Computed values

| formula | space group | method | shear modulus [GPa] | Young's modulus [GPa] |
|---|---|---|---|---|
| cubic Rb2GeCl6 | Fm-3m | r²SCAN+rVV10 | 10 | 26 |
| rhombohedral YInN2 (yttrium indium nitride) | R-3m | r2SCAN meta-GGA | 89 | 229 |
| tetragonal Ta2Zn3Al14Ge (tantalum zinc aluminum germanide) | P4/nmm | r2SCAN meta-GGA | 50 | 130 |
| Li3Hg | Pm-3m | r2SCAN meta-GGA | 12 | 32 |
| orthorhombic Ag2BeSiO4 | C2221 | r2SCAN meta-GGA | 41 | 112 |
| trigonal CeThON2 | P3m1 | r2SCAN meta-GGA | 56 | 147 |
| rhombohedral YOF | R-3m | r²SCAN+rVV10 | 71 | 185 |
| Be7Al2SiB2O15 | R3m | r2SCAN meta-GGA | 117 | 294 |
| monoclinic TlPbCuSiO4 | Pc | r²SCAN+U | 15 | 38 |
| rhombohedral PbBiFeTiO6 | R3 | r²SCAN+U | 43 | 113 |
| cubic MgZn3O4 (magnesium zinc oxide) | Pm-3m | r2SCAN meta-GGA | 88 | 229 |
| HgCd2PoTe2 | P3m1 | r²SCAN+rVV10 | 12 | 34 |